Task: estimate the MACE-MPA-0+D3(BJ) (machine-learned potential) result for strontium calcium telluride (SrCa2Te3) (space group #164).
Answer: lowest zone-centre optic mode frequency (negative when imaginary) 69.14 cm-1

Task: estimate the PBEsol+DMFT result for Y2VIr3 intermetallic (space group #166).
Answer: maximum PM-phase persistent d-shell moment 0.216 μ_B, largest instantaneous d-shell magnetic moment 1.838 μ_B and quasiparticle mass renormalization 1.108

Q: What does PET-OMAD-S (machine-learned potential) give for Pd3Al intermetallic (space group #166)?
A: The maximum zone-centre phonon frequency ω_max of the modelled cell is 241.6 cm-1.

Task: estimate the PET-OMAD-S (machine-learned potential) result for HfZrZnGa intermetallic (space group #119).
Answer: VRH shear modulus G 48.19 GPa, VRH Young's modulus 126.4 GPa, c11 167.1 GPa, c12 64.26 GPa, c13 96.90 GPa and c33 156.2 GPa

Task: estimate the HSE06+D3(BJ) result for TaVCSe2 (space group P3m1).
Answer: V/N 14.9 Å³ per atom

Task: estimate the PBEsol result for Ag3Au2Sn intermetallic (space group #5).
Answer: enthalpy of formation -0.08 eV per atom

Q: What does TASK give for Ga4AlAs2Bi3 (space group Imm2)?
A: The electronic density of states near the Fermi level (within about 0.2 eV) is 0.009 states/eV per atom.

Task: estimate the r2SCAN result for barium sulfide (BaS3) (space group #63).
Answer: enthalpy of formation -1.26 eV per atom